Calculated properties

HSE06 hybrid DFT predicts that an O vacancy with added Cl near the interface of orthorhombic Hf0.5Zr0.5O2(100) on amorphous SiO2 (depth into orthorhombic Hf0.5Zr0.5O2 from interface 1: 0.7 Å) (remark: one site in one model; this method missed its lab check) has a (+1/0) charge transition level above the VBM of orthorhombic Hf0.5Zr0.5O2 of 5.21 eV and a (0/-1) charge transition level above the VBM of orthorhombic Hf0.5Zr0.5O2 of 5.42 eV.
r2SCAN with semicore states predicts that an In atom (bonded to 5 O at 1.99 to 2.31 Å) in amorphous In-Ga-Zn oxide (In:Ga:Zn = 4:2:3) (defect-free, quenched sample 5) (remark: such values missed their lab check, which had only other elements; a learned potential made the glass) has a nuclear quadrupole interaction constant C_Q(¹¹⁵In) of -234 MHz.
r2SCAN+rVV10 predicts that a (0001) slab of AlN in the wurtzite structure between the SrO faces of shorted SrVO3(001) electrodes (8 cation planes thick, cubic perovskite SrVO3 strained to fit the film, single domain, at the interface that the polarization points away from) (remark: not checked against measurements; an electrode reconstructed; an interface reacted) has a 2D density of N(film)···V(electrode) close contacts of 1.3 per nm², a shortest contact distance between film N and electrode V atoms of 1.63 Å, an avg. contact length, film N to electrode V of 1.63 Å, a 2D density of Al(film)···O(electrode) close contacts of 4.0 per nm², a d_min(Al_film–O_electrode) of 1.87 Å and an avg. contact length, film Al to electrode O of 1.87 Å.
r2SCAN+rVV10 predicts that wurtzite AlN with Hf on 6.25% of the cation sites and compensating vacancies on 2.08% of the cation sites (stress-free, one quasi-random Al44Hf3N48 cell) has a longitudinal bulk acoustic wave velocity along the c axis, open circuit of 9.62 km/s.
B3LYP-D4/C-PCM with 12 explicit outer waters predicts that the aqueous [Cu(C7H4O3)(H2O)4] complex (octahedral, doublet, ligand bound by 1 carboxyl O and 1 phenolic O; ligand, in any protonation state: salicylate) has an avg. d(Cu–O_carboxyl) of 1.936 Å, a mean bond length from Cu to the ligand's phenolic O of 1.955 Å, a mean Cu–O(H2O) bond length of 2.273 Å, a number of hydrogen bonds donated to outer-sphere water molecules of 8 and a number of HOH···solute hydrogen bonds from the outer waters of 7.
rev-vdW-DF2 gives the deposition of NbSi2(s) from NbCl5(g) and 13/4 SiH3N(CH3)2(g), releasing 5/4 SiCl4(g), 13/4 CH3NCH2(g) and 13/2 H2(g) (remark: this method missed its lab check, putting depositions too far uphill) an electronic contribution to the reaction energy of 2.38 eV, a reaction free energy ΔG(T = 200 °C, pi = 1 bar for each gas) of -2.10 eV, a reaction free energy ΔG(T = 300 °C, pi = 1 bar for each gas) of -2.87 eV and a reaction free energy ΔG(T = 400 °C, pi = 1 bar for each gas) of -3.66 eV.
r2SCAN+rVV10 predicts that AlCl3 adsorbed at the bare (-111) face of monoclinic HfO2 (molecular adsorption, coverage 0.76 nm⁻²) has a net Bader charge of the adsorbate of 0.07 e and a vacuum level shift upon adsorption of 0.70 eV.
r2SCAN with half a core hole gives an O atom (neighbours Ga at 1.83 Å (which has 4 O), Zn at 1.87 Å (4 O), Zn at 1.93 Å (4 O)) in In-Ga-Zn oxide (amorphous, 1:1:2 metal atomic ratio) (melt-quench model no. 4, without defects, 1 eV smearing, energy calibration from the experimental ZnO peak position) (remark: such values missed their lab check; a learned potential made the glass) an oxygen K-edge XAS onset (0.25 Mb cross-section threshold) of 532.40 eV, an intensity-weighted mean energy of the O K-edge absorption (528–548 eV) of 538.92 eV and a X-ray energy at which the O K-edge absorption has its only peak of 536.9 eV.
transition-state theory on r2SCAN+rVV10 predicts that the reaction O-H* + MoO2Br2 → O-MoO2Br* + HBr at a full inhibitor layer of (dimethylamino)trimethylsilane (bound by SiMe3(NMe2) + H* → SiC3H9* + C2H7N; 2.7 per nm²) on a-Al2O3 (7.2 OH/nm²) (10 Pa gas pressure, 1.11 nm² cell) (remark: not checked against measurements; one patch of a glass that a learned potential made; the slab has a lower form; with estimated vibrations) has a log₁₀ of the net reaction rate per surface site (s⁻¹) at 250 °C, side reactions ignored of -2.7.
r2SCAN+rVV10//rev-vdW-DF2 predicts that surface-bound NO on the mixed N/Ti-terminated (100) plane of TiN (slab cell with a surface area of 1.07 nm²) (remark: not checked against measurements; a forced packing, past saturation) has a coverage-averaged adsorption energy at 17.7/nm², per adsorbate, negative when stable of -1.15 eV.
rev-vdW-DF2//r2SCAN+rVV10 gives the reaction MoCl5 → MoCl5* (between the inhibitors) at a full inhibitor layer of butanethiol (bound by BuSH → C4H9S* + ½ H2; 5.9 per nm²) on bare Mo(110) (1.54 nm² cell) (remark: not checked against measurements; the adsorbed precursor is ionized, so this holds only at about one per cell; the inhibitors move aside, over an unknown barrier; the top may be a constrained point on the way into the layer) a reaction barrier from the adsorbed state of 3.00 eV.
r2SCAN meta-GGA gives a Ga atom (bonded to 4 O; 3.46 Å from the defect) at an O vacancy (charge 0; the missing O was bonded to 2 In and 1 Zn; nearest metals Zn at 1.7 Å, In at 1.8 Å, In at 2.2 Å, Zn at 2.7 Å and Zn at 3.1 Å) in amorphous InGaZnO4 (remark: not checked against measurements; a learned potential made the glass; with the core hole its sign may differ) an initial-state contribution to the Ga 1s binding energy shift from the average over Ga atoms in the defect-free film of -0.04 eV and an initial-state ΔBE(Ga 1s) vs. the same atom without the defect of 0.01 eV.